First-principles data

formula; symmetry; system; theory; remark; result
cubic BAs; F-43m; Mo on B's site, with the pure elements as reservoirs; DFT-HSE06; "a hybrid suits this metal reservoir poorly; not checked against measurements"; "defect formation energy at mid-gap 4.43 eV; q minimizing the formation energy E_f(q) at EF = Eg/2 above the VBM 0.00 e; defect formation energy at the valence band maximum (q = +1) 3.83 eV; defect formation energy at the valence band maximum (q = 0) 4.43 eV; defect formation energy at the valence band maximum (q = -1) 5.72 eV"
cubic zinc monoselenide; -; substitutional Br on the Se site, Δμi = 0 for all elements, relative to the elemental phases; DFT-HSE06; not checked against measurements; "defect formation energy at mid-gap 0.25 eV; q minimizing the formation energy E_f(q) at EF = Eg/2 above the VBM 1 e; defect formation energy at the valence band maximum (q = +1) -0.96 eV"
CdI2-type hafnium(IV) sulfide; -; substitutional Y on the Hf site, Δμi = 0 for all elements, relative to the elemental phases; DFT-HSE06; "a hybrid suits this metal reservoir poorly; not checked against measurements"; "defect formation energy at mid-gap 0.02 eV; q minimizing the formation energy E_f(q) at EF = Eg/2 above the VBM -1 e; defect formation energy at the valence band maximum (q = -1) 0.93 eV"
anatase (titanium(IV) oxide); -; Ru interstitial defect, Δμi = 0 for all elements, relative to the elemental phases; DFT-HSE06; "a lower state may be missing; the guest may have taken a host atom's site; a hybrid suits this metal reservoir poorly; not checked against measurements"; "defect formation energy at mid-gap -1.50 eV; q minimizing the formation energy E_f(q) at EF = Eg/2 above the VBM 4 e; defect formation energy at the valence band maximum (q = +5) -10.54 eV; defect formation energy at the valence band maximum (q = +4) -8.87 eV"